Simulation summary

1. Fe2GeSi in P4/mmm: r2SCAN average Fe Bader charge -0.29 e, average Ge Bader charge 0.13 e, average Si Bader charge 0.45 e
2. C6H7ClINO4 in P-1, No. 2: r2SCAN+rVV10 minimum hydrogen–nitrogen bond distance d_min 1.03 Å, minimum carbon–hydrogen bond distance d_min 1.08 Å, first-neighbor distance r(C–C) 1.38 Å, minimum oxygen–chlorine bond distance d_min 1.44 Å, minimum carbon–iodine bond distance d_min 2.10 Å
3. B7Li3O12 in P-1, No. 2: r2SCAN bulk-to-shear modulus ratio 1.67, speed of longitudinal sound waves 7.08 km s⁻¹, shear wave velocity 4.08 km s⁻¹, average acoustic velocity 4.53 km s⁻¹, Debye temperature 640 K, amorphous limit of the lattice thermal conductivity 1.9 W/m·K
4. CoMn2Ru in P4/mmm, No. 123: r2SCAN ħω_p 4.32 eV, RMS Fermi velocity 3.91 ×10⁵ m/s, ρλ 11.2 ×10⁻¹⁶ Ω m², minimum unscreened plasma frequency 3.85 eV, highest plasma frequency ω_p in any direction 4.54 eV, ρλ product along the best axis 10.0 ×10⁻¹⁶ Ω m²
5. HoK2S4Sc in P2/m, No. 10: r2SCAN hole mass along the a-axis 0.57 m₀, m_h* (∥ b) 0.60 m₀, out-of-plane hole effective mass (⊥ ab) 4.4 m₀
6. K3ScSe6Y2 in C2/m, No. 12: r2SCAN+rVV10 m_e*[010] 0.55 m₀, electron m* at 4° relative to the a axis 0.58 m₀, electron effective mass along a direction 4° from the reciprocal axis c* 0.92 m₀
7. CdO12Rb4U3 in Im-3m, No. 229: r2SCAN convex hull distance ΔE_hull 0.0 meV/atom, cohesive energy per atom 5.55 eV atom⁻¹, density 7.00 g/cc, formation energy with SOC -2.853 eV atom⁻¹
8. AmO4Rb5 in Pmmn, No. 59: r2SCAN+rVV10 maximum spin moment within an atomic sphere 5.04 μ_B